Within LDA on r2SCAN+rVV10 geometries, a slab model of the monoclinic Hf0.5Zr0.5O2 (-111) surface (P21/c, free-standing, 6 cation layers) (Hf and Zr on alternating cation planes, unpassivated surfaces, 2 Nd_Hf and 1 V_O per 44 Å² supercell, dopants in the first (outermost) cation layer) (remark: the same calculation in r2SCAN+rVV10 missed its lab check) is found to have a segregation energy from the film center, negative if favorable of -1.290 eV per Nd.
Within one-shot HSE06 on r2SCAN+rVV10 orbitals and geometries, a free-standing (101) slab of tetragonal (P42/nmc) ZrO2 with 6 cation layers (Miller indices based on a 3.6 × 3.6 × 5.2 Å unit cell, unpassivated, 2 Nd_Zr + 1 V_O per 45 Å² cell, Nd in the first subsurface cation layer) (remark: the same calculation in r2SCAN+rVV10 missed its lab check; the doped film is only metastable with the dopants in the middle; includes a rearrangement of a face with the dopants in the middle) is found to have a segregation energy from the film center, negative if favorable of -0.461 eV per Nd.